First-principles data

GaAl4As5 (R3m, rhombohedral), temperature: 300; r2SCAN+rVV10; lattice thermal conductivity along c at 300 K by the Boltzmann equation in r2SCAN 29.29 W/(m K)
chalcopyrite CdSnP2 (I-42d), temperature: 300; r²SCAN; lattice thermal conductivity along c at 300 K by the Boltzmann equation in r2SCAN 17.53 W/(m K); vs experiment: thermal conductivity 14 W/(m K) (chalcopyrite, 300 K)
SrB2C8 (C2/c, monoclinic), temperature: 300; r²SCAN; lattice thermal conductivity along c at 300 K by the Boltzmann equation in r2SCAN 19.46 W/(m K)
YGeAsO6 (P312, trigonal), temperature: 300; r²SCAN; lattice thermal conductivity along c at 300 K by the Boltzmann equation in r2SCAN 11.53 W/(m K)
GaAlTe2 (R3m, rhombohedral), temperature: 300; r2SCAN+rVV10; lattice thermal conductivity along c at 300 K by the Boltzmann equation in r2SCAN 1.68 W/(m K)
antimony(III) telluride (Sb2Te3) (P-3m1, trigonal), temperature: 300; r2SCAN+rVV10; lattice thermal conductivity along c at 300 K by the Boltzmann equation in r2SCAN 0.55 W/(m K); vs experiment: Sb2Te3 (R-3m): thermal conductivity 1.6 W/(m K) (single crystal, 2.1e+20 carriers per cm³, along c, 300 K, p-type)
LuZnAlC2 (P3m1, trigonal), temperature: 300; r²SCAN; lattice thermal conductivity along c at 300 K by the Boltzmann equation in r2SCAN 13.50 W/(m K)
PbTe2 (Pa-3), temperature: 300; r²SCAN; lattice thermal conductivity along c at 300 K by the Boltzmann equation in r2SCAN 0.41 W/(m K)
titanium dioxide (TiO2) (C2/m, monoclinic), temperature: 300; r²SCAN; lattice thermal conductivity along c at 300 K by the Boltzmann equation in r2SCAN 7.19 W/(m K); vs experiment: TiO2 (rutile, P42/mnm): thermal conductivity 0.12 W/(cm K) (along c, 288 K)